First-principles data

r2SCAN run on Ga3As2Sb (Cm) finished: density ρ = 5.373 g/cm³, mean nearest-neighbour (NN) spacing = 2.485 Å, cell length a = 21.40 Å, length of lattice vector b = 4.124 Å, unit-cell edge length c = 7.141 Å, conventional unit cell angle β = 109.4 °
MACE-MPA-0 (machine-learned potential) run on GaAlO₃ (R3c, #161) finished: lowest q = 0 optical phonon frequency ν_opt (minus sign if imaginary) = 185.3 cm^-1
PBE+U run on Pb₂HfTiO₆ (Fm3̄m, #225) finished: cell volume per atom = 13.5 Å3/atom
PBEsol run on sodium hexafluorophosphate (R3̄, #148) (remark: without LO-TO splitting) finished: maximum zone-center phonon frequency (no LO-TO splitting) = 803 cm^-1